DFT results

(dimethylamino)trimethylsilane adsorbed on β-Si3N4(0001) terminated with 6.0 Cl/nm² and 6.0 NH/nm² (1.50 nm² surface unit cell) was studied in transition-state theory on ωB97M-V//r²SCAN+rVV10 (remark: not checked against measurements), where its log10 of the molecular desorption rate constant in s⁻¹ at 150 °C equals 12.1 and its log10 of the molecular desorption rate constant in s⁻¹ at 250 °C equals 12.9.
An inhibitor layer of ethanol (bound by EtOH + OH* → C2H5O* + H2O) on a-Al2O3 with a surface OH coverage of 7.2 per nm² (1.11 nm² surface unit cell) was studied in ωB97M-V//r²SCAN+rVV10 (remark: r2SCAN+rVV10 missed its lab check on layers' densities and losses; one patch of a glass that a learned potential made; the slab has a lower form), where its saturation coverage, until sites run out or further molecules gain over 0.6 eV less than the first equals 6.3 molecules per nm².
Within HISS, an O vacancy with 2 Al in place of Zr and Hf beside it near the interface of orthorhombic Hf0.5Zr0.5O2(100) on amorphous SiO2 (0.7 Å into the orthorhombic Hf0.5Zr0.5O2 from interface 1) (remark: one site in one model; a metastable level in HSE06; includes a wider rearrangement of the stack; the same calculation in HSE06 missed its lab check) is found to have a trap energy above the o-Hf0.5Zr0.5O2 valence band maximum, -1/-2 transition of 5.54 eV.
The reaction [C4H4N]* + HfCp(NMe2)3 → NMe2* + [C4H4N]Hf(C5H5)(NMe2)2 (HfCp(NMe2)3 = (cyclopentadienyl)tris(dimethylamido)hafnium) at a full inhibitor layer of pyrrole (bound by pyrrole + OH* → C4H4N* + H2O; 3.3 per nm²) on amorphous HfO2 with 6.7 OH per nm² (1.19 nm² cell) was studied in r²SCAN+rVV10 (remark: an unconfirmed saddle; one patch of a glass that a learned potential made), where its shortest of 4 reacting Hf–N distances in the TS geometry equals 2.17 angstrom and its largest of 4 reacting Hf–N interatomic distances at the saddle point equals 4.50 angstrom.
Within transition-state theory on rev-vdW-DF2//r²SCAN+rVV10, the reaction [C6H6N]* + HfCl4 → Cl* + [C6H6N]HfCl3 at a full inhibitor layer of aniline (bound by aniline + OH* → C6H6N* + H2O; 4.3 per nm²) on a-InGaZnO4 with a surface OH coverage of 6.9 per nm² (1.16 nm² supercell, gas pressure 10 Pa) (remark: not checked against measurements; one patch of a glass that a learned potential made; the slab has a lower form; with estimated vibrations) is found to have an Arrhenius activation energy of the reaction from the adsorbed state at 250 °C of 1.17 eV, a log10 of the rate constant from the adsorbed state in s⁻¹ at 250 °C of 0.2, a log10 of the back-reaction rate constant in s⁻¹ at 250 °C of 10.9 and a log10 of the reactive uptake coefficient at 250 °C of -13.1.
Within r²SCAN+rVV10, the reaction Si-H* + aniline → Si-NHPh* + H2 on SiO2(101) (α-cristobalite, 4.9 Si-H/nm²) (1.63 nm² surface unit cell) is found to have a H-H separation at the saddle point (bond formed in the reaction) of 1.11 angstrom, a N–Si separation at the saddle point for the bond that forms of 1.89 angstrom, a Si–H separation at the saddle point for the bond that breaks of 1.79 angstrom, a N–H separation at the saddle point for the bond that breaks of 1.22 angstrom, a lower bound on the magnitude of the imaginary vibrational frequency at the transition state of 1318 cm^-1 and a zero-point energy of the transition state less that of the separated reactants of -0.10 eV.
Within RPBE//r²SCAN+rVV10, initially bare Ge(100), with buckled dimers (p(2×2)), after adsorbing 1.6 HF per nm² (1.28 nm² cell) (remark: r2SCAN+rVV10 missed its lab check on level shifts) is found to have a vacuum level offset between the modified and unmodified surfaces (modified minus unmodified), referenced to the bulk-like region of the slab of 0.56 eV.
Within r²SCAN, an O atom (bonded to 1 In and 2 Ga; 3.06 Å from the defect) at an O vacancy holding one H (charge +1; as H on metal; the missing O was bonded to 2 In and 1 Zn; nearest metals In at 2.0 Å, Zn at 2.1 Å, In at 2.1 Å, Ga at 3.5 Å and In at 3.5 Å) in In-Ga-Zn oxide (amorphous, 4:2:3 metal atomic ratio) (remark: not checked against measurements; a learned potential made the glass; without the cell's charged background, about 0.2 eV higher per unit of positive charge; with the core hole its sign may differ) is found to have an initial-state chemical shift of the O 1s binding energy from its mean in the defect-free film of -0.10 eV and an O 1s BE shift (initial state only, same atom, defective minus pristine) of 0.08 eV.